Simulation summary

r²SCAN predicts that NbSi2 on CdSe(10-10) has an interfacial energy γ of 1.46 J/m². r²SCAN predicts that a Hf/CdSe(0001) Schottky junction has an interfacial energy γ of -0.763 J/m². r²SCAN gives TiN on AlAs(110) an interfacial energy γ of 1.94 J/m². r²SCAN predicts that a Cu/AlAs(001) Schottky junction has an interfacial energy γ of 1.37 J/m². r²SCAN gives In on Ge(111) an interfacial energy γ of 0.305 J/m². r²SCAN gives Er on Si(001) an interfacial energy γ of -1.82 J/m². r²SCAN predicts that an Er3Si5/CdS(000-1) Schottky junction has an interfacial energy γ of -1.44 J/m². r²SCAN predicts that a Mg/GaAs(100) Schottky junction has an interfacial energy γ of -0.124 J/m².